| compound | space group | system | method | ionization energy [eV] | measured |
|---|---|---|---|---|---|
| wolframite InTaO4 | P2/c | (001) surface, ending in O over O and InTa, from the bulk band edges | HSE | 8.30 | - |
| MgCo2S4(110) surface | No. 227 | top layer S, then Co, from the bulk band edges | r²SCAN | 6.48 | - |
| BaSr3Ti4O12(101) surface | No. 123 | top layer O (out of TiO2), then Sr (out of SrO), O (out of TiO2), Sr (out of SrO), TiO2 and SrO, from the bulk band edges | r²SCAN | 4.41 | - |
| Mg5NiO6 | C2/m | (131) surface, ending in Mg5NiO6 over Mg5NiO6, from the bulk band edges | r2SCAN+U | 5.17 | - |
| chalcopyrite CuAlS2(101) surface | - | top layer S, then Al, S and Al, from the bulk band edges | r²SCAN | 5.69 | - |
| Ag2CdZn3Ga2S8(001) surface | No. 1 | top layer S, then 2 Zn, from the bulk band edges | HSE | 6.78 | - |
| alpha-CsCl(211) surface | - | top layer half a layer of CsCl, then CsCl, from the bulk band edges | r2SCAN+rVV10 | 6.03 | CsCl (Pm-3m): ionisation energy = 7.71 eV (photoelectric threshold) |
| AgBi3O2(PO4)2 | P1 | (001) surface, ending in O over BiO, from the bulk band edges | HSE | 7.09 | - |